TiO2(B) (C2/m), Er substituting for Ti (6-fold site), 1 in 12 by r2SCAN => substitution energy 1.57 eV